Computed values

formula, symmetry, case, theory, lowest optical phonon frequency at Γ (imaginary shown as negative) [cm-1]
SnSiGe₂, "P-4m2, no. 115", "[001] axis strained by +3.6%, remaining dimensions unchanged", PBE, 51.19
cubic rhenium trioxide, "Pm-3m, no. 221", under biaxial strain of +1.5% in the (110) plane, PBEsol, 332.4